Simulation summary

r2SCAN gives Te on O's site in monoclinic HfO2 (space group P21/c) (on the O site with 3 Hf neighbours at a mean 2.08 Å, net spin 1 μB at charge +1 and 0 μB at charge 0) (remark: it has rearranged away from the named sites; one charge is never the lowest (negative U)) a mass-weighted displacement ΔQ between charge states +1 and 0 of 3.48 amu^½ Å and a largest atomic displacement between the +1 and 0 charge states of 0.19 Å.

HSE06 gives an Au substitutional on Si in 4H-SiC (on the hexagonal site of Si, net spin 2 μB at charge +1 and 3 μB at charge 0) a mass-weighted displacement ΔQ between charge states +1 and 0 of 0.63 amu^½ Å and a largest atomic displacement between the +1 and 0 charge states of 0.05 Å.

HISS gives an interstitial Ge atom in diamond cubic Si (space group Fd-3m) (net spin 1 μB at charge +1 and 0 μB at charge 0, in a metastable form at charge +1) (remark: one charge is never the lowest (negative U)) a mass-weighted displacement ΔQ between charge states +1 and 0 of 4.37 amu^½ Å and a largest atomic displacement between the +1 and 0 charge states of 0.57 Å.

HISS predicts that a nitrogen–silicon divacancy in beta-Si3N4 (space group P63/m) (on the N site with 3 Si neighbours at a mean 1.73 Å, net spin 3 μB at charge +2 and 2 μB at charge +1) (remark: the same atoms are lower as another defect; the spin is unsure) has a mass-weighted displacement ΔQ between charge states +2 and +1 of 1.07 amu^½ Å and a largest atomic displacement between the +2 and +1 charge states of 0.11 Å.